DFT results

At the r2SCAN on HSE06 geometries level, a vacancy of Si next to interstitial F in 4H-SiC (space group P63mc) (4H polytype, charge -2, spin 1/2, on the quasi-cubic site of Si, about Cs symmetry, nucleus: C with 3 Si at 1.77 Å, 3.55 Å from the atom with the most spin, mean of 2 alike) shows a spin-up minus spin-down electron count in the atom's Voronoi cell of 0.065 electrons.